1. SrCuBi (P4/nmm), Ba substituting for Sr, 25% Ba: LDA (VWN) density of states within about 0.4 eV of the Fermi level 0.152 states/eV per atom
2. K2TiAs2 (Ibam), Nb substituting for Ti, 1 in 6: DFT (r2SCAN) lattice constant a 7.265 Å, lattice constant b 13.39 Å, lattice constant c 6.477 Å, mean distance from the doped site to its 4 nearest neighbours 2.504 Å, change in volume per atom 0.266 %
3. Rh3Bi2S2 (I213), Se substituting for S, 1 in 8: PET-OMAD-S (machine-learned potential) substitution energy 0.27 eV
4. BaMgAu2Ga (I-4m2), In substituting for Au, 1 in 10: DFT-PBEsol density of states within about 0.4 eV of the Fermi level 0.544 states/eV per atom
5. VTa$_{2}$NbC$_{4}$ (No. 119), neutral antisite vanadium on the Ta sublattice (site 1 of 2), 32-atom cell, from the pure elements: r2SCAN+SOC formation energy 0.42 eV
6. ScTeI (No. 156), 2D form, 2 layers: HSE06+D3(BJ) (remark: doubtful) ionization energy 4.64 eV
7. stannite Cu$_{2}$HgSiTe$_{4}$ (No. 121): DFT (LDA) calculated band gap 0.00 eV
8. LaRh$_{6}$Sn$_{4}$ (No. 187): r2SCAN+rVV10 density of states within about 0.4 eV of the Fermi level 0.448 states/eV per atom